According to PET-OMat-S (machine-learned potential), Ni3CoNb2 in Cmmm has a ΔH_f of -0.13 eV atom⁻¹.
At the SG4 level, Sn2PdAu4Ag in Pmm2 shows a ΔH_f of -0.16 eV atom⁻¹.
At the GGA-PBEsol level, TlBa2SbO6 in P4/mmm shows a ΔH_f of -1.95 eV atom⁻¹.
According to r²SCAN, Ti2As in Pnma has a ΔH_f of -0.95 eV atom⁻¹.
According to GGA-PBEsol, C49-TiSi2 has a ΔH_f of -0.67 eV atom⁻¹. As measured, TiSi2 (orthorhombic, Fddd) has a formation enthalpy of -42.9 kcal/mol.
According to r²SCAN, Au2O in Imma (remark: doubtful) has a ΔH_f of 0.22 eV atom⁻¹.
At the HSE06 level, InAg2Gd2 in P4/mbm shows a ΔH_f of -0.38 eV atom⁻¹.
At the PET-MAD-S 1.6 (machine-learned potential) level, Sn4Ga3AlS4 in Pm (remark: doubtful: it includes the strain energy of another functional's geometry) shows a ΔH_f of -0.40 eV atom⁻¹.
At the GGA-PBEsol level, Ti3CoPd2Ge3 in Amm2 shows a ΔH_f of -0.71 eV atom⁻¹.
At the GGA-PBEsol level, Ru3Ti2Zr2N7 in R3m shows a ΔH_f of -0.87 eV atom⁻¹.
According to GGA-PBEsol, GaAg2Au2 in C2/c has a ΔH_f of -0.10 eV atom⁻¹.
At the r²SCAN level, CdPbSe2 in P4/mmm shows a ΔH_f of -0.26 eV atom⁻¹.
At the r²SCAN level, CdCr2C in R3m shows a ΔH_f of 0.12 eV atom⁻¹.
According to GGA-PBEsol, Al2GeS in I-42d has a ΔH_f of -0.39 eV atom⁻¹.
At the HSE06 level, Ga4HgP4Te in R3m shows a ΔH_f of -0.37 eV atom⁻¹.
At the r2SCAN+D3(BJ) level, C12H10O2 in P21/c shows a ΔH_f of -0.01 eV atom⁻¹.
At the LDA level, ZrHf3S5Te3 in P3m1 (remark: doubtful: it includes the strain energy of another functional's geometry) shows a ΔH_f of -1.36 eV atom⁻¹.
At the PET-OMAD-S (machine-learned potential) level, SnGeSeTe in R3m (remark: doubtful: it includes the strain energy of another functional's geometry) shows a ΔH_f of -0.24 eV atom⁻¹.
At the r²SCAN level, NbTaAl2O8 in P-1 shows a ΔH_f of -3.19 eV atom⁻¹.
According to rev-vdW-DF2, SnHg4S3Te2 in R3m has a ΔH_f of -0.13 eV atom⁻¹.
According to optB88-vdW, BiAs5Se6Te3 in P3m1 (remark: doubtful: it includes the strain energy of another functional's geometry) has a ΔH_f of -0.03 eV atom⁻¹.
At the HSE06 level, CaTaNO2 in I4/mcm (remark: doubtful: it includes the strain energy of another functional's geometry) shows a ΔH_f of -2.48 eV atom⁻¹.
According to WC, AlHf2 in Cmcm has a ΔH_f of -0.25 eV atom⁻¹.
At the MS-PBEl level, Sn3Pb2Si in P3m1 (remark: doubtful: it includes the strain energy of another functional's geometry) shows a ΔH_f of 0.22 eV atom⁻¹.
According to GGA-PBEsol, TaK2Br6 in Fm-3m has a ΔH_f of -1.41 eV atom⁻¹.
At the r2SCAN+rVV10 level, Ga2CuS4 in P-3m1 shows a ΔH_f of -0.68 eV atom⁻¹.
At the HSE06 level, RhCoTa4 in F-43m (remark: not the ground state; doubtful) shows a ΔH_f of 0.67 eV atom⁻¹.
According to r²SCAN, CoSr2SbO6 in I4/m (remark: not the ground state; doubtful) has a ΔH_f of -2.27 eV atom⁻¹.
At the GGA-PBEsol level, Ti4WNbSi2C8 in Pm shows a ΔH_f of 0.00 eV atom⁻¹.
At the HSE06 level, CdCa2Ba in Cmcm shows a ΔH_f of -0.17 eV atom⁻¹.
According to MACE-MPA-0 (machine-learned potential), BiLu in Pm-3m has a ΔH_f of -0.47 eV atom⁻¹.
According to LDA, Sn2TaSSe5 in P3m1 (remark: doubtful: it includes the strain energy of another functional's geometry) has a ΔH_f of -0.49 eV atom⁻¹.